* hexagonal La2O3 (P-3m1), interstitial H, charge 0, spin 1/2, about D3d symmetry, nucleus: La with 7 O at 2.37 to 2.74 Å and 1 H at 2.74 Å, 2.74 Å from the atom with the most spin, mean of 6 alike: PBEsol on HSE06 geometries (remark: this charge is never the stable one; the isotropic part lacks core polarization) isotropic ¹³⁹La hyperfine coupling a -13.3 MHz, axial ¹³⁹La hyperfine coupling b (A∥ = a + 2b) 0.24 MHz
* monoclinic hafnium dioxide, V_O–La_Hf, charge +2, spin 1/2, on the O site with 3 Hf at a mean 2.08 Å, about C1 symmetry, nucleus: La with 8 O at 2.22 to 3.26 Å, part of the defect, 3.26 Å from the atom with the most spin: DD-PBE0 on HSE06 geometries (remark: the isotropic part lacks core polarization) isotropic ¹³⁹La hyperfine coupling a -7.93 MHz, axial ¹³⁹La hyperfine coupling b (A∥ = a + 2b) 0.84 MHz
* monoclinic zirconium oxide, La_Zr center, charge +1, spin 1, about C1 symmetry, nucleus: La with 7 O at 2.32 to 2.42 Å, part of the defect, 2.35 Å from the atom with the most spin: HSE06 (remark: a lower, rearranged state exists; the isotropic part lacks core polarization) isotropic ¹³⁹La hyperfine coupling a 88.8 MHz, axial ¹³⁹La hyperfine coupling b (A∥ = a + 2b) -15.9 MHz
* alpha-aluminium oxide, La_Al center, charge +1, spin 1/2, about C1 symmetry, nucleus: La with 10 O at 2.14 to 3.05 Å, part of the defect, 4.12 Å from the atom with the most spin: HSE06 (remark: the isotropic part lacks core polarization) isotropic ¹³⁹La hyperfine coupling a 42.7 MHz, axial ¹³⁹La hyperfine coupling b (A∥ = a + 2b) 51.7 MHz